Calculated properties

Formula  System  Method  Remark  Result
bare W(110) surface  reaction Mo(cht)(CO)3 → Mo(cht)(CO)2* + CO* (Mo(cht)(CO)3 = tricarbonyl(cycloheptatriene)molybdenum) at a full inhibitor layer of aniline (bound by aniline → C6H6N* + ½ H2; 2.7 per nm²), 10 Pa gas pressure, 1.48 nm² cell  transition-state theory on optB88-vdW//r2SCAN+rVV10  not checked against measurements; from a constrained structure, not a true saddle; the product can fall back, so it assumes a further step that takes 1 s; with estimated vibrations  common logarithm of the net per-site reaction rate in s⁻¹ at 150 °C, competition from other reactions ignored 2.5; common logarithm of the net per-site reaction rate in s⁻¹ at 250 °C, competition from other reactions ignored -1.4; common logarithm of the net per-site reaction rate in s⁻¹ at 350 °C, competition from other reactions ignored -4.1
amorphous MoO3 with 4.1 OH per nm² (a model of molybdenum's native oxide), carrying the product of Ru(PhEt)(Et-chd) → Ru(PhEt)* + Et-chd  reaction Ru(PhEt)* + H2 → Ru(H2)* + PhEt, 10 Pa gas pressure, 1.46 nm² cell  transition-state theory on optB88-vdW//r2SCAN+rVV10  not checked against measurements; a lower path may exist; a structure isn't fully relaxed; from a constrained structure, not a true saddle; includes a rearrangement of the surface; its electronic state is in doubt; one patch of a glass that a learned potential made; the precursor's own reaction is doubtful; with estimated vibrations  Arrhenius activation energy of the surface reaction starting from the adsorbed state at 250 °C 0.68 eV; log10 of the forward rate constant from the adsorbed state (s⁻¹) at 250 °C 8.0
clean (100) surface of TiN  reaction SiMe2(C2H4CF3)(NMe2) → C7H15F3NSi* + H* (by C-H scission, on the surface's metal atoms; SiMe2(C2H4CF3)(NMe2) = (dimethylamino)dimethyl(3,3,3-trifluoropropyl)silane), A = 1.16 nm² per cell  r2SCAN+rVV10  -  d<sub>TS</sub>(C–H) of the bond cleaved in the reaction 1.67 Å; TS imaginary frequency (lower bound) 1009 cm⁻¹; ΔE<sub>ZPE</sub> of the transition state with respect to the isolated reactants -0.13 eV
bare Cu(111)  (2,4-dimethylpentadienyl)(ethylcyclopentadienyl)ruthenium adsorbed on a full inhibitor layer of acetic acid (bound by AcOH → C2H3O2* + ½ H2; 6.7 per nm²), 1.48 nm² cell  r2SCAN+rVV10  -  shortest distance from the molecule's C to an inhibitor's H 2.70 Å; Ru height of the precursor above the pristine layer's top heavy atom 4.6 Å; Q<sub>Bader</sub>(adsorbate) 0.01 e
bare Ru(0001) versus β-Si3N4(0001) with 6.0 Si-H and 6.0 NH per nm²  initial uptake of tricarbonyl(2,3-dimethylbutadiene)ruthenium with no inhibitor, P<sub>prec</sub> = 10 Pa  transition-state theory on rev-vdW-DF2//r2SCAN+rVV10 (no better than guessing on published processes)  this method missed its lab check on sticking probabilities; first steps on ideal surfaces, not a film's selectivity; the limits are for a further step that takes 1 s or no time; this approach missed its lab check on selectivity; uptake on Ru(0001) may be too high  lower limit of log10 of the uptake rate on ruthenium (0001) over that on hydrogen-terminated Si<sub>3</sub>N<sub>4</sub> at 150 °C 22.8; lower limit of log10 of the uptake rate on ruthenium (0001) over that on hydrogen-terminated Si<sub>3</sub>N<sub>4</sub> at 250 °C 19.4; lower limit of log10 of the uptake rate on ruthenium (0001) over that on hydrogen-terminated Si<sub>3</sub>N<sub>4</sub> at 350 °C 17.0; log10 uptake-rate ratio Ru(0001) / H-terminated Si<sub>3</sub>N<sub>4</sub>, upper limit, at 150 °C 25.9; log10 uptake-rate ratio Ru(0001) / H-terminated Si<sub>3</sub>N<sub>4</sub>, upper limit, at 250 °C 21.7; log10 uptake-rate ratio Ru(0001) / H-terminated Si<sub>3</sub>N<sub>4</sub>, upper limit, at 350 °C 18.8
aminated (001) facet of monoclinic HfO<sub>2</sub> with bridge sites occupied by NH<sub>2</sub> at 3.8 groups/nm² and OH at 3.8 groups/nm²  reaction O-H* + HfCl4 → O-HfCl3* + HCl at a full inhibitor layer of aniline (bound by aniline + NH2* → C6H6N* + NH3; 3.8 per nm²), 10 Pa gas pressure, 1.06 nm² cell  transition-state theory on ωB97M-V//r2SCAN+rVV10  not checked against measurements; from a constrained structure, not a true saddle; the slab has a lower form; the true top may be higher; with estimated vibrations  log10 of the forward rate constant from the adsorbed state (s⁻¹) at 250 °C -10.3
bare Ru(0001)  reaction SiH2(NEt2)2 → C8H21N2Si* + H* (by C-H scission; SiH2(NEt2)2 = bis(diethylamino)silane) at a full inhibitor layer of butanethiol (bound by BuSH → C4H9S* + ½ H2; 5.7 per nm²), 1.57 nm² cell  r2SCAN+rVV10  an unconfirmed saddle; the inhibitors move aside, over an unknown barrier  C–H distance of the forming or breaking bond in the activated complex 1.65 Å; H–Ru distance of the forming or breaking bond in the activated complex 1.71 Å; C–Ru distance of the forming or breaking bond in the activated complex 2.34 Å
methyl-terminated amorphous SiO<sub>2</sub> with residual OH (2.8 Si-CH<sub>3</sub> and 1.4 OH per nm²), a model of SiOCH  bis(ethylcyclopentadienyl)ruthenium adsorbed on a full inhibitor layer of (3-aminopropyl)triethoxysilane (bound by APTES + H* → SiC7H18NO2* + C2H6O; 0.7 per nm²), A = 1.45 nm² per cell  optB88-vdW//r2SCAN+rVV10  not checked against measurements; one patch of a glass that a learned potential made; the slab may have a lower form  energy change on adsorption of the intact molecule (negative if bound) -1.13 eV